According to r²SCAN+U, scaled to measurement, MgCN2 in R-3m, rhombohedral has a Mn²⁺ luminescence energy from r2SCAN+U of 1.74 eV.

At the r²SCAN+U, scaled to measurement level, LiMgPO4 in Pnma, orthorhombic shows a Mn²⁺ luminescence energy from r2SCAN+U of 1.91 eV.

At the r²SCAN+U, scaled to measurement level, Ba2ZnF6 in I4/mmm shows a Mn²⁺ luminescence energy from r2SCAN+U of 1.92 eV.

At the r²SCAN+U, scaled to measurement level, MgS in P6_3/mmc, hexagonal shows a Mn²⁺ luminescence energy from r2SCAN+U of 1.82 eV.

At the r²SCAN+U, scaled to measurement level, Ca2MgTeO6 in R-3, rhombohedral shows a Mn²⁺ luminescence energy from r2SCAN+U of 1.92 eV.

According to r²SCAN+U, scaled to measurement, CdP2O6 in I-4, tetragonal has a Mn²⁺ luminescence energy from r2SCAN+U of 2.54 eV.

At the r²SCAN+U, scaled to measurement level, sinhalite (MgAlBO4) shows a Mn²⁺ luminescence energy from r2SCAN+U of 1.83 eV.

At the r²SCAN+U, scaled to measurement level, Pb3ZnSnGe4O14 in P1, triclinic shows a Mn²⁺ luminescence energy from r2SCAN+U of 1.70 eV.

At the r²SCAN+U, scaled to measurement level, BaZnBr4 in I41/a shows a Mn²⁺ luminescence energy from r2SCAN+U of 2.34 eV.